1. BiPb₃ [Pm3̄m, no. 221], mu star: 0.09: anisotropic Eliashberg theory in PBEsol with spin-orbit coupling superconducting temperature by anisotropic Eliashberg theory with spin-orbit coupling 9.0 K